When Ni migration by the interstitial mechanism in WSe2 (bulk 2H, charge 0) is calculated with HSE (remark: this method missed its lab check), the migration barrier (within the (0 0 1) plane) is 1.16 eV.